| Compound | System | Method | Remark | Quadrupole coupling C_Q of ¹¹⁵In [MHz] |
|---|---|---|---|---|
| InGaZnO₄ in the amorphous phase | In atom (bonded to 6 O at 2.12 to 2.26 Å), sample 3, generated by quenching, no defect introduced | LAK on r2SCAN geometries | such values missed their lab check, which had only other elements; a learned potential made the glass | -206 |